α-MoO3 [Pnma], Se on O's site, on the 4c site with 1 Mo neighbours at a mean 1.67 Å, in the growth that favours it most, with chemical potentials relative to the elements of 0 eV for Se and -1.59 eV for O | r2SCAN+rVV10 with HSE06 band edges (remark: the defect may not keep this charge in a larger cell; not checked against measurements) | ΔEf(q = -1) with the Fermi energy at the VBM 5.11 eV
ordered AlSb0.5As0.5 [P-4m2, tetragonal], interstitial Co, atomically ordered alloy, growth limit most favourable to defect formation, cobalt chemical potential of -0.6 eV measured from the element | r2SCAN+rVV10 with HSE06 band edges (remark: a lower state may be missing; the defect may not keep this charge in a larger cell; not checked against measurements) | ΔEf(q = +2) with the Fermi energy at the VBM 1.69 eV
magnesium aluminate spinel [Fd-3m, cubic], interstitial Ar, Δμi = 0 for all elements, relative to the elemental phases | HSE06 (remark: a lower state may be missing; not checked against measurements) | ΔEf(q = +2) with the Fermi energy at the VBM 3.69 eV | ΔEf(q = +1) with the Fermi energy at the VBM 6.37 eV
Zn2SnO4 [P4122], B on Sn's site, in the growth that favours it most, with chemical potentials relative to the elements of -5 eV for B and -3.41 eV for Sn | r2SCAN with HSE06 band edges (remark: not checked against measurements) | ΔEf(q = +2) with the Fermi energy at the VBM 1.21 eV | ΔEf(q = +1) with the Fermi energy at the VBM 2.19 eV | ΔEf(q = -1) with the Fermi energy at the VBM 4.45 eV | formation energy ΔEf with the Fermi level at the center of the bandgap 2.81 eV
indium antimonide, substitutional Se impurity at the Sb site, optimal growth conditions for doping, Se at -1.31 eV and Sb at -0.41 eV on a chemical-potential scale where the pure elements are 0 | r2SCAN+rVV10 with HSE06 band edges (remark: an unsure finite-size correction; not checked against measurements) | ΔEf(q = +1) with the Fermi energy at the VBM -0.02 eV | formation energy ΔEf with the Fermi level at the center of the bandgap 0.16 eV
rhombohedral YOF [R-3m], interstitial Ag, in the growth that favours it most, with chemical potentials relative to the elements of 0 eV for Ag | r2SCAN with HSE06 band edges (remark: a lower state may be missing; an unsure finite-size correction; not checked against measurements) | ΔEf(q = +3) with the Fermi energy at the VBM -0.88 eV
monoclinic ZrO2 [P21/c], Ag on Zr's site, with the pure elements as reservoirs | HSE06 (remark: a hybrid suits this metal reservoir poorly; not checked against measurements) | ΔEf(q = +1) with the Fermi energy at the VBM 12.05 eV
Ge4SeS3 [P-1], Ti on Ge's site, an ordered alloy, on the 2i site with 3 S neighbours at a mean 2.44 Å, with chemical potentials relative to the elements of 0 eV for Ti and 0 eV for Ge | r2SCAN+rVV10 with HSE06 band edges (remark: not checked against measurements) | ΔEf(q = +2) with the Fermi energy at the VBM -2.15 eV | ΔEf(q = +1) with the Fermi energy at the VBM -2.10 eV | ΔEf(q = 0) with the Fermi energy at the VBM -1.43 eV | ΔEf(q = -1) with the Fermi energy at the VBM -0.10 eV | ΔEf(q = -2) with the Fermi energy at the VBM 1.22 eV | formation energy ΔEf with the Fermi level at the center of the bandgap -1.43 eV
ZnTe [F-43m], interstitial Fe, with the pure elements as reservoirs | HSE06 (remark: a lower state may be missing; the guest may have taken a host atom's site; a hybrid suits this metal reservoir poorly; not checked against measurements) | ΔEf(q = 0) with the Fermi energy at the VBM 2.52 eV | ΔEf(q = -1) with the Fermi energy at the VBM 4.53 eV
paraguanajuatite (bismuth selenide), interstitial P, Δμi = 0 for all elements, relative to the elemental phases | HSE06 (remark: a lower state may be missing; an unsure finite-size correction; not checked against measurements) | ΔEf(q = +5) with the Fermi energy at the VBM -0.54 eV
lead zirconate [Pbam, orthorhombic], interstitial Mn, under the most favourable growth conditions for the dopant, Δμ_Mn = -1.7 eV relative to the elemental phase | r2SCAN with HSE06 band edges (remark: a lower state may be missing; not checked against measurements) | ΔEf(q = -2) with the Fermi energy at the VBM 11.45 eV | ΔEf(q = -3) with the Fermi energy at the VBM 15.32 eV | ΔEf(q = -4) with the Fermi energy at the VBM 18.59 eV | formation energy ΔEf with the Fermi level at the center of the bandgap 0.90 eV
cubic indium oxide, substitutional C impurity at the O site, optimal growth conditions for doping, C at 0 eV and O at -3.07 eV on a chemical-potential scale where the pure elements are 0 | r2SCAN with HSE06 band edges (remark: an unsure finite-size correction; not checked against measurements) | ΔEf(q = +5) with the Fermi energy at the VBM -5.63 eV
ordered In0.25Al0.75P [P-43m, cubic], interstitial Mg, atomically ordered alloy, growth limit most favourable to defect formation, magnesium chemical potential of -0.87 eV measured from the element | r2SCAN with HSE06 band edges (remark: a lower state may be missing; not checked against measurements) | ΔEf(q = +2) with the Fermi energy at the VBM -0.49 eV | ΔEf(q = +1) with the Fermi energy at the VBM 1.71 eV | formation energy ΔEf with the Fermi level at the center of the bandgap 1.91 eV
rhombohedral BaTiO3 [R3m], Ag on Ti's site, in the growth that favours it most, with chemical potentials relative to the elements of 0 eV for Ag and -8.9 eV for Ti | r2SCAN with HSE06 band edges (remark: not checked against measurements) | ΔEf(q = +1) with the Fermi energy at the VBM 1.64 eV | ΔEf(q = 0) with the Fermi energy at the VBM 2.65 eV | ΔEf(q = -1) with the Fermi energy at the VBM 3.72 eV | ΔEf(q = -2) with the Fermi energy at the VBM 5.39 eV | ΔEf(q = -3) with the Fermi energy at the VBM 7.56 eV | formation energy ΔEf with the Fermi level at the center of the bandgap 1.43 eV